{"compound": "clean W(110)", "system": "reaction AlMe2(OiPr) → AlC4H10O* + CH3* (AlMe2(OiPr) = isopropoxodimethylaluminium) at a full inhibitor layer of butanethiol (bound by BuSH → C4H9* + S* + ½ H2; 2.7 per nm²), 1.48 nm² cell", "method": "r²SCAN+rVV10", "remark": "the inhibitors move aside, over an unknown barrier", "Bader charge of the reacting W atom at the transition state [e]": 0.24, "Bader charge of the reacting Al atom at the transition state [e]": 2.14, "Bader charge of the reacting C atom at the transition state [e]": -0.48}